{"compound": "frohbergite (FeTe2)", "system": "(001) face, t_film = 5.8 Å", "method": "PBE", "remark": "doubtful: it includes the strain energy of another functional's geometry", "surface energy σ [J m⁻²]": 1.35}
{"compound": "NbTaN2", "space_group": "Cmc2_1, orthorhombic", "system": "(110) face, t_film = 4.1 Å", "method": "vdW-DF-cx", "remark": "doubtful: it includes the strain energy of another functional's geometry", "surface energy σ [J m⁻²]": 3.32}
{"compound": "AuNa2", "space_group": "I4/mcm, tetragonal", "system": "(100) face, t_film = 7.4 Å", "method": "r2SCAN+SOC", "remark": "doubtful: it includes the strain energy of another functional's geometry", "surface energy σ [J m⁻²]": 0.42}
{"compound": "In2PAs", "space_group": "R3m, rhombohedral", "system": "(11-20) face, t_film = 10.7 Å", "method": "r2SCAN", "remark": "doubtful: it includes the strain energy of another functional's geometry", "surface energy σ [J m⁻²]": 0.63}